Computed values

When the formation of Ru(acac)2* + acac* from Ru(acac)3* on Ru(10-11) (acac: acetylacetonate) is calculated with rev-vdW-DF2, the Ru–O distance in the transition state, breaking bond is 2.78 angstrom, the rigid-slab imaginary frequency at the first-order saddle point, given as a positive number is 72 cm-1, the total net Bader charge of the adsorbed species in the TS geometry is -1.85 e and the E_ZPE(TS) − E_ZPE(IS) is 0.00 eV.